DFT results

Crystal	Space group	Functional	Result
HfMo2	Fd-3m	r²SCAN	spin polarisation of the current, negative for the minority spin 0.00 %; lowest plasma frequency of any direction 5.12 eV; highest plasma frequency of any direction 5.12 eV; resistivity times mean free path 12.1 10⁻¹⁶ Ω m²; resistivity times mean free path, along the best axis 12.1 10⁻¹⁶ Ω m²; resistivity times mean free path, along the worst axis 12.1 10⁻¹⁶ Ω m²
Cu3In	Pm-3m	r2SCAN+rVV10	spin polarisation of the current, negative for the minority spin 0.00 %; root-mean-square Fermi velocity 12.61 10⁵ m/s; lowest plasma frequency of any direction 9.17 eV; resistivity times mean free path 7.5 10⁻¹⁶ Ω m²; resistivity times mean free path, along the best axis 7.5 10⁻¹⁶ Ω m²; resistivity times mean free path, along the worst axis 7.5 10⁻¹⁶ Ω m²
InBi2	P-3m1	r2SCAN+rVV10	spin polarisation of the current, negative for the minority spin 0.00 %; root-mean-square Fermi velocity 13.14 10⁵ m/s; lowest plasma frequency of any direction 7.84 eV; resistivity times mean free path 9.9 10⁻¹⁶ Ω m²; resistivity times mean free path, along the best axis 8.4 10⁻¹⁶ Ω m²; resistivity times mean free path, along the worst axis 10.9 10⁻¹⁶ Ω m²
TlSnO3	Pm-3m	r2SCAN+rVV10	spin polarisation of the current, negative for the minority spin 0.00 %; root-mean-square Fermi velocity 4.22 10⁵ m/s; lowest plasma frequency of any direction 3.60 eV; resistivity times mean free path 17.0 10⁻¹⁶ Ω m²; resistivity times mean free path, along the best axis 17.0 10⁻¹⁶ Ω m²; resistivity times mean free path, along the worst axis 17.0 10⁻¹⁶ Ω m²
KBaBiHgO6	F-43m	r²SCAN	spin polarisation of the current, negative for the minority spin 0.00 %; lowest plasma frequency of any direction 3.05 eV; highest plasma frequency of any direction 3.05 eV; resistivity times mean free path 26.1 10⁻¹⁶ Ω m²; resistivity times mean free path, along the best axis 26.1 10⁻¹⁶ Ω m²; resistivity times mean free path, along the worst axis 26.1 10⁻¹⁶ Ω m²
NiSi2	Fm-3m	r²SCAN	spin polarisation of the current, negative for the minority spin 0.00 %; lowest plasma frequency of any direction 5.46 eV; highest plasma frequency of any direction 5.46 eV; resistivity times mean free path 13.6 10⁻¹⁶ Ω m²; resistivity times mean free path, along the best axis 13.6 10⁻¹⁶ Ω m²; resistivity times mean free path, along the worst axis 13.6 10⁻¹⁶ Ω m²
LiGeS2	R-3m	r2SCAN+rVV10	spin polarisation of the current, negative for the minority spin 0.00 %; root-mean-square Fermi velocity 5.81 10⁵ m/s; lowest plasma frequency of any direction 3.10 eV; resistivity times mean free path 18.7 10⁻¹⁶ Ω m²; resistivity times mean free path, along the best axis 16.2 10⁻¹⁶ Ω m²; resistivity times mean free path, along the worst axis 27.0 10⁻¹⁶ Ω m²
NaSnS2	R-3m	r2SCAN+rVV10	spin polarisation of the current, negative for the minority spin 0.00 %; root-mean-square Fermi velocity 3.77 10⁵ m/s; lowest plasma frequency of any direction 2.10 eV; resistivity times mean free path 20.7 10⁻¹⁶ Ω m²; resistivity times mean free path, along the best axis 16.8 10⁻¹⁶ Ω m²; resistivity times mean free path, along the worst axis 38.3 10⁻¹⁶ Ω m²
SbTe2	P-3m1	r2SCAN+D4	spin polarisation of the current, negative for the minority spin 0.00 %; root-mean-square Fermi velocity 5.91 10⁵ m/s; plasma frequency along a 4.57 eV; plasma frequency along b 4.57 eV; plasma frequency along c 4.48 eV; lowest plasma frequency of any direction 4.48 eV
Bi2In2Se5	P-3m1	r2SCAN+rVV10	spin polarisation of the current, negative for the minority spin 0.00 %; root-mean-square Fermi velocity 3.89 10⁵ m/s; lowest plasma frequency of any direction 1.01 eV; resistivity times mean free path 84.9 10⁻¹⁶ Ω m²; resistivity times mean free path, along the best axis 67.7 10⁻¹⁶ Ω m²; resistivity times mean free path, along the worst axis 172.8 10⁻¹⁶ Ω m²
Ti3GaN	Pm-3m	r²SCAN	spin polarisation of the current, negative for the minority spin 0.00 %; lowest plasma frequency of any direction 1.91 eV; highest plasma frequency of any direction 1.91 eV; resistivity times mean free path 22.5 10⁻¹⁶ Ω m²; resistivity times mean free path, along the best axis 22.5 10⁻¹⁶ Ω m²; resistivity times mean free path, along the worst axis 22.5 10⁻¹⁶ Ω m²
GaGe2	I41/amd	r²SCAN	spin polarisation of the current, negative for the minority spin 0.00 %; lowest plasma frequency of any direction 3.59 eV; highest plasma frequency of any direction 5.12 eV; resistivity times mean free path 19.1 10⁻¹⁶ Ω m²; resistivity times mean free path, along the best axis 15.5 10⁻¹⁶ Ω m²; resistivity times mean free path, along the worst axis 35.6 10⁻¹⁶ Ω m²
Cu15Si4	I-43d	r²SCAN	spin polarisation of the current, negative for the minority spin 0.00 %; lowest plasma frequency of any direction 4.16 eV; highest plasma frequency of any direction 4.16 eV; resistivity times mean free path 19.0 10⁻¹⁶ Ω m²; resistivity times mean free path, along the best axis 19.0 10⁻¹⁶ Ω m²; resistivity times mean free path, along the worst axis 19.0 10⁻¹⁶ Ω m²
MoON	I41md	r²SCAN	spin polarisation of the current, negative for the minority spin 0.00 %; lowest plasma frequency of any direction 2.42 eV; highest plasma frequency of any direction 5.08 eV; resistivity times mean free path 13.4 10⁻¹⁶ Ω m²; resistivity times mean free path, along the best axis 10.3 10⁻¹⁶ Ω m²; resistivity times mean free path, along the worst axis 32.8 10⁻¹⁶ Ω m²
BiTe4	R-3m	r²SCAN	spin polarisation of the current, negative for the minority spin 0.00 %; lowest plasma frequency of any direction 5.68 eV; highest plasma frequency of any direction 7.40 eV; resistivity times mean free path 11.3 10⁻¹⁶ Ω m²; resistivity times mean free path, along the best axis 10.0 10⁻¹⁶ Ω m²; resistivity times mean free path, along the worst axis 15.6 10⁻¹⁶ Ω m²
ScTa2S6	P-31m	r2SCAN+rVV10	spin polarisation of the current, negative for the minority spin 0.00 %; root-mean-square Fermi velocity 3.29 10⁵ m/s; lowest plasma frequency of any direction 1.05 eV; resistivity times mean free path 28.3 10⁻¹⁶ Ω m²; resistivity times mean free path, along the best axis 20.5 10⁻¹⁶ Ω m²; resistivity times mean free path, along the worst axis 123.5 10⁻¹⁶ Ω m²